{"formula": "Bi2SbSe3", "sg": "P-3m1", "xc": "r²SCAN+rVV10", "volume [Å³ per atom]": 29.6}